compound  space group  functional  lowest zone-centre optic mode frequency (negative when imaginary) [cm^-1]
CsGeSb  P63mc, #186  MACE-MPA-0 (machine-learned potential)  38.13
Ba4TiRu3O12  R-3m  MACE-MPA-0 (machine-learned potential)  64.65
rubidium indium bismuth hydride (RbInBiH)  P3m1, #156  DFT (LDA)  70.41
cerium ruthenium bismuth oxide (CeRuBiO)  P4/nmm, #129  MACE-MPA-0 (machine-learned potential)  70.44